Simulation summary

[LAK with a full core hole on r²SCAN geometries] a-GaZnO (Ga:Zn = 5:1), mean spectrum of 8 random O atoms, sample 5, generated by quenching, no defect introduced, smeared by 1 eV, energy axis anchored to the peak position measured for ZnO (remark: such values missed their lab check; a learned potential made the glass): onset energy of the oxygen K-edge NEXAFS spectrum at the 0.25 Mb level = 532.71 eV, normalized first moment of the O K-edge XAS spectrum over 528–548 eV = 538.81 eV, energy of the sole O K-edge XANES peak = 534.7 eV